Calculated properties

compound & system & method & remark & ΔE (ΔH under pressure) vs. AbA BcB stacking [meV per unit cell] & interlayer spacing d (between the facing atomic planes) [Å] \\
\hline
a bilayer of WSSe (S-W-Se from the bottom) on WSSe (Se-W-S from the bottom) in AbA AbA stacking & under a vertical pressure of 8 GPa, sites lettered from the bottom, anions in capitals & r2SCAN+rVV10 & not checked against measurements & 328.14 & 3.150 \\